First-principles data

- NH2NH* → NHNH* + H* on Ru(0001) precovered with 9.8 F/nm², slab cell with a surface area of 1.02 nm²: rev-vdW-DF2 (remark: not checked against measurements) reaction energy (each species adsorbed separately) 0.96 eV